DFT results

* In2O3: In2O3 with 1 Al, 1 N and 2 H added, and 1 In removed, in charge state −1, structure 356cd3: r²SCAN energy from the start -4.45 eV